ZrTiZnGa [No. 119], Li dopant on a Ga site, 12.5% Li doping / DFT-r2SCAN / unit-cell edge length a: 4.206 Å / length of lattice vector c: 7.663 Å / mean dopant-site bond length (CN = 12): 2.889 Å / ΔV/V (per-atom volumes): 0.209 %